{"compound": "Ti3TaNb2GeSi2", "space_group": "Amm2", "method": "vdW-DF2", "N(E) within ~0.4 eV of E_F [states/eV per atom]": 0.827, "ΔE_mix vs. P-62m Ti3Nb3GeSi2 and P-62m Ti3Ta3GeSi2 [meV/atom]": -0.302}
{"compound": "ZrNb3C4", "space_group": "R-3m", "method": "AM05", "N(E) within ~0.4 eV of E_F [states/eV per atom]": 0.340}
{"compound": "Mn3Al2B2", "space_group": "#65", "method": "r2SCAN", "N(E) within ~0.4 eV of E_F [states/eV per atom]": 0.401, "spin polarization near E_F [%]": -8.45, "largest local spin magnetic moment μ_spin [μB]": 2.951}
{"compound": "Mn6Al19Ga", "space_group": "Cm", "method": "LDA", "N(E) within ~0.4 eV of E_F [states/eV per atom]": 0.536, "spin polarization near E_F [%]": -2.33, "largest local spin magnetic moment μ_spin [μB]": 1.579}